Calculated properties

reaction Al(CH3)2Cl* → Al(CH3)Cl* + CH3* on Al-terminated θ-CuAl2(001) precovered with 3.8 (Cp) per nm², 1.83 nm² cell by r2SCAN+rVV10//rev-vdW-DF2 (remark: the same calculation in rev-vdW-DF2 missed its lab check on clean surfaces' barriers; the barrier may be far too high, as the path may not begin at the reactant's lowest pose; the layer rearranges into a higher form than its reference, and a lower one may exist; the search may have missed a lower arrangement of the layer) => transition-state energy relative to the gas-phase reactant 0.64 eV
bixbyite yttrium sesquioxide, Ge_Y–H_i, charge +2, on the Y site with 6 O at 2.25 to 2.33 Å by r²SCAN (remark: such values missed their lab check) => initial-state O 1s BE shift vs. pristine bulk (one atom, 1.1 Å from defect center) 1.86 eV, initial-state O 1s BE shift vs. pristine bulk (one atom, 2.1 Å from defect center) 1.62 eV, initial-state O 1s BE shift vs. pristine bulk (one atom, 2.3 Å from defect center) 1.60 eV, initial-state O 1s BE shift vs. pristine bulk (one atom, 2.4 Å from defect center) 1.51 eV, initial-state O 1s BE shift vs. pristine bulk (one atom, 3.5 Å from defect center) 0.69 eV, initial-state ΔBE(O 1s) w.r.t. perfect crystal (one atom at r = 3.8 Å from defect center, 3rd highest value of 3 site types at this r) 0.07 eV
inward diffusion of P at the Si/Ti-terminated C54-TiSi2(131) surface, axes a < b < c, 1.4 P atoms/nm², from its most stable site on the surface to that up to 2.15 Å deep by r2SCAN+rVV10 + harmonic transition-state theory on rescaled rev-vdW-DF2 geometries and vibrations (remark: not checked against measurements; the saddle leads to a state with a displaced host atom) => log₁₀ k (T = 200 °C, k in s⁻¹) -33.0, log₁₀ k (T = 300 °C, k in s⁻¹) -25.0, log₁₀ k (T = 400 °C, k in s⁻¹) -19.5
R3m InGaZnO4 with Ta substituted for 4% of the Ga atoms (4.9×10²⁰ cm⁻³), crystal with Ga and Zn in separate layers, periodic array of neutral dopants, at the undoped r2SCAN lattice, no spin-orbit coupling by TASK on r2SCAN geometries (remark: not checked against measurements) => free-electron-to-donor ratio n/ND 2
V_Si near the SiO2/4H-SiC(1-100) interface, 5.5 Å into the 4H-SiC from interface 1, at a site bonded to 4 C by HISS (remark: one site in one model; the defect moves or rebonds away from this site; the same calculation in HSE06 missed its lab check) => (+2/+1) charge transition level above the VBM of 4H-SiC 1.45 eV, (+1/0) charge transition level above the VBM of 4H-SiC 2.37 eV, (0/-1) charge transition level above the VBM of 4H-SiC 2.27 eV
Tl-substituted Si3Ge (P-4m2, 4.17% of the Si sublattice, dopant concentration 1.5×10²¹ cm⁻³), ordered alloy, periodic array of neutral dopants, site beside 2 Si and 2 Ge, at the undoped r2SCAN lattice, site symmetry mm2, no spin-orbit coupling by r²SCAN (remark: not checked against measurements; another form is close in energy, and other methods may prefer it) => Ev(doped) − Ev(undoped) for the lowest sublevel of the split edge -0.904 eV, spectral weight of the lowest sublevel of the split valence band edge 7 %, shift caused by doping in the second lowest of the levels split from the top of the valence band -0.794 eV, spectral weight carried by the second-lowest component of the split valence band maximum 9 %, doping-induced energy shift of the 3rd-lowest sublevel of the split valence band edge 0.296 eV, spectral weight of the third-lowest level into which the valence band edge splits 41 %
Ta(NtBu)(NEt2)3 adsorbed on hydroxylated bixbyite In2O3(111), with 3.4 bridging OH per nm², coverage 0.56 per nm², intact by ωB97M-V//r2SCAN+rVV10 (remark: not checked against measurements) => adsorption energy, defined as E(adsorbate/surface) − E(surface) − E(free adsorbate) -1.60 eV
a free-standing (101) film of 8 cation layers cut from polar orthorhombic (Pca21) ZrO2, polar axis c, with 1 × (F⁻ added on the positive face and H⁺ added on the negative face) per 37 Å² cell by PBEsol on r2SCAN+rVV10 geometries (remark: not checked against measurements; the bare film is only metastable) => ΔE per surface charge pair added by HF uptake, vs. the bare slab (negative if favorable) -3.415 eV